First-principles data

SiHI2 adsorbed on Si-terminated IrSi(011) (axes b < a < c) precovered with 4.4 PF3 per nm², 1.57 nm² surface supercell by rev-vdW-DF2 (remark: this method missed its lab check on clean surfaces; an adsorbed state may be short-lived) => ΔE_form with HI, SiH₄ and H₂ gases as the energy reference -1.36 eV, adsorption energy difference from the bare surface (positive if weaker) 2.10 eV
Ru(PF3)2 adsorbed on Ru/Si-terminated CsCl-type RuSi(110) precovered with 6.2 P per nm², 0.97 nm² cell by rev-vdW-DF2 (remark: this method missed its lab check on clean surfaces; the surface itself rearranges; the layer rearranges into a higher form than its reference, and a lower one may exist) => formation energy (reference phases: Ru(s), HF(g), PH₃(g), H₂(g)) -4.67 eV, adsorption energy difference from the bare surface (positive if weaker) -0.19 eV
adsorbed CHCHCH on Ni–Si-terminated NiSi(010) (lattice constants ordered b < a < c) by rev-vdW-DF2 (remark: this method missed its lab check) => formation energy relative to CH₄(g) and H₂(g) 2.72 eV
F on O's site in amorphous In-Zn oxide (In:Zn = 1:1), at an O site originally bonded to Zn at 1.86 Å, Zn at 1.88 Å, In at 2.07 Å, Fermi level at the conduction band minimum, against ½F2 and ½O2 by HISS (remark: a learned potential made the glass; not checked against measurements; one site in one model) => formation energy in charge state +1 -0.40 eV
N(CH₃)₂* on Al/Cu-terminated θ-CuAl₂(101) by RPBE//rev-vdW-DF2 (remark: the same calculation in rev-vdW-DF2 missed its lab check) => ΔE_form with CH₄, NH₃ and H₂ gases as the energy reference 1.85 eV
V_Ga near the SiO₂/Al₀.₂₅Ga₀.₇₅N interface on the polar faces of Al₀.₂₅Ga₀.₇₅N, 5.8 Å into the Al0.25Ga0.75N from interface 1, the metal face, (0001), of Al0.25Ga0.75N against SiO2, at a site bonded to 4 N, Fermi level at the VBM of Al0.25Ga0.75N, against α-Ga by DFT (r2SCAN) (remark: one site in one model; the defect moves or rebonds away from this site; not converged with the cell's size; not checked against measurements) => defect formation energy in charge state +2 6.83 eV
near-interfacial V_O in an amorphous La₂O₃/SiO₂ bilayer, both layers amorphous, 2.4 Å into the amorphous La₂O₃ from interface 1, site bonded to 3 La, EF at the VBM of amorphous La₂O₃, vs. O₂ molecules by HISS (remark: one site in one model; a lower structure may be missing; not checked against measurements) => defect formation energy in charge state +2 -2.18 eV
near-interface H interstitial at Al₂SiO₅ on GaN(0001), 3.9 Å into the GaN from interface 1, the Ga face, (0001), of GaN against Al2SiO5, bonded to 1 N at charge +1, bonded to 3 Ga at charge -1, Fermi level at the VBM of GaN, against H2 molecules by DFT (r2SCAN) (remark: one site in one model; the H stays a proton, with its electrons on the stack's own atoms; not checked against measurements) => defect formation energy in charge state 0 2.68 eV
an O vacancy near the interface of amorphous Al2O3 on β-Ga2O3(-201), 3.7 Å into the amorphous Al2O3 from interface 1, at a site bonded to 3 Al, Fermi level at the VBM of β-Ga2O3, against O2 molecules by DFT (r2SCAN) (remark: one site in one model; a lower structure may be missing; not checked against measurements) => defect formation energy in charge state +2 0.36 eV
interstitial F in loosely packed, low-density amorphous InGaZnO₄ (5.53 g/cm³), site where it relaxes to a fluoride ion in the -1 charge state, F coordinated to Zn (2.00 Å) and In (2.06 Å), Fermi level at the CBM, relative to ½F₂ by HISS (remark: a learned potential made the glass; not checked against measurements; one site in one model) => formation energy in charge state -1 -4.56 eV
BH2 adsorbed on Mo(321) precovered with 7.2 Br per nm², 1.11 nm² cell by RPBE//rev-vdW-DF2 (remark: the same calculation in rev-vdW-DF2 missed its lab check on clean surfaces) => formation energy relative to BH₃(g) and H₂(g) -1.57 eV, adsorption energy difference from the bare surface (positive if weaker) 0.73 eV
Ge vacancy near the SiO₂/Si₀.₅Ge₀.₅(001) interface (Si₀.₅Ge₀.₅ strained to Si), 9.0 Å into the Si₀.₅Ge₀.₅ from interface 2, site bonded to 2 Ge + 2 Si, EF at the Si₀.₅Ge₀.₅ VBM, vs. Ge by hybrid DFT (HSE06) (remark: one site in one model; not checked against measurements) => defect formation energy in charge state +1 3.66 eV, defect formation energy in charge state -4 6.31 eV
Zr(N(CH3)2)3Cp adsorbed on Al-terminated D023-ZrAl3(110) by r²SCAN+rVV10//rev-vdW-DF2 (remark: the same calculation in rev-vdW-DF2 missed its lab check) => E_form vs. Zr(N(CH₃)₂)3Cp(g) -1.84 eV, formation energy (reference phases: Zr(s), CH₄(g), NH₃(g), H₂(g)) 8.59 eV
germanium vacancy close to the Ge(001)/GeO₂ interface, 0.1 Å into the amorphous GeO2 from interface 2, at a site bonded to 1 Ge + 3 O, Fermi level at the VBM of Ge, against Ge by HISS (remark: one site in one model; includes a wider rearrangement of the stack; the carrier is trapped on other atoms nearby; not converged with the cell's size; not checked against measurements) => defect formation energy in charge state +1 1.47 eV
atomic O on Al(CH₃)-precovered (3.3 nm⁻²) Al/Co-terminated CoAl(110), 0.91 nm² surface supercell by rev-vdW-DF2 (remark: this method missed its lab check on clean surfaces; the program warned about an electronic state) => formation energy relative to H₂O(g) and H₂(g) -0.80 eV, adsorption energy difference from the bare surface (positive if weaker) -0.03 eV
HCO adsorbed on RuAl(110) exposing both Al and Ru atoms by rev-vdW-DF2 (remark: this method missed its lab check) => ΔE_form with CH₄, H₂O and H₂ gases as the energy reference 0.71 eV
Mo_Al near the interface of monolayer MoS₂ capped with amorphous Al₂O₃, 2.3 Å into the amorphous Al2O3 from interface 1, at a site bonded to 4 O, Fermi level at the VBM of monolayer MoS2, against bcc Mo and fcc Al by r²SCAN+rVV10 (remark: one site in one model; includes a wider rearrangement of the stack; not converged with the cell's size; a broken-symmetry spin state; its depth differs with its charge; not checked against measurements) => defect formation energy in charge state -1 8.17 eV
CH₃CHOH on the (0001) surface of ruthenium precovered with 9.8 CO species per nm², 1.02 nm² surface supercell by rev-vdW-DF2 (remark: this method missed its lab check on clean surfaces; includes a transfer of charge that depends on the cell, and is probably overstated) => ΔE_form with CH₄, H₂O and H₂ gases as the energy reference 1.33 eV
Ga_As defect near the Al₂O₃/In₀.₅Ga₀.₅As(001) interface with cation termination, 2.6 Å into the In0.5Ga0.5As from interface 1, the upper cation-terminated (001) face of In0.5Ga0.5As against Al2O3, at a site bonded to 2 Ga + 2 In, Fermi level at the VBM of In0.5Ga0.5As, against α-Ga and grey As by HISS (remark: one site in one model; a hybrid's energy for a metal is a doubtful reference; not checked against measurements) => defect formation energy in charge state -2 3.77 eV
SiH₃SiH₂(ads) on Mo₃Si(110) (Si-term., 3.0 CO/nm² preadsorbed), 1.35 nm² surface supercell by RPBE//rev-vdW-DF2 (remark: the same calculation in rev-vdW-DF2 missed its lab check on clean surfaces; an adsorbate has partly split) => formation energy relative to SiH₄(g) and H₂(g) -1.00 eV, adsorption energy difference from the bare surface (positive if weaker) 0.08 eV
interstitially incorporated O₂ molecule in amorphous gallium-zinc oxide (Ga:Zn molar ratio of 5:1), adjacent to a void, where the charge 0 state is a triplet O₂ molecule with no metal bound to either O, Fermi energy at the conduction band edge, relative to gaseous O₂ by hybrid DFT (HSE06) (remark: a learned potential made the glass; not checked against measurements, and a related check on crystals missed; without dispersion; one site in one model) => formation energy in charge state 0 1.34 eV, formation energy in charge state -1 0.52 eV, formation energy in charge state -2 -0.59 eV
CHCHCCHC adsorbate on NiAl(100), Al-terminated by RPBE//rev-vdW-DF2 (remark: the same calculation in rev-vdW-DF2 missed its lab check) => formation energy relative to CH₄(g) and H₂(g) 6.59 eV
Cp adsorbed on Si-terminated HfSi(210) (axes b < c < a) by optB88-vdW//rev-vdW-DF2 (remark: the same calculation in rev-vdW-DF2 missed its lab check) => formation energy relative to CH₄(g) and H₂(g) 4.35 eV
CH₂ adsorbed on Si-terminated MnP-structured RhSi(011) (b < a < c) precovered with 15.2 Si nm⁻², 1.58 nm² surface supercell by RPBE//rev-vdW-DF2 (remark: the same calculation in rev-vdW-DF2 missed its lab check on clean surfaces; an adsorbed state may be short-lived) => formation energy relative to CH₄(g) and H₂(g) 0.45 eV, adsorption energy difference from the bare surface (positive if weaker) -0.88 eV